Computed values

r2SCAN gives PdPt2As (palladium platinum arsenide) (space group Cmcm, #63) a distance between the nearest palladium and arsenic atoms of 2.42 Å and a distance between the nearest platinum and arsenic atoms of 2.43 Å.
r2SCAN gives the Mg-Ta-Pd compound MgTa2Pd9 (space group P4/mmm, #123) a distance between the nearest tantalum and palladium atoms of 2.67 Å, a minimum Pd–Pd interatomic distance of 2.74 Å and a distance between the nearest magnesium and palladium atoms of 2.78 Å.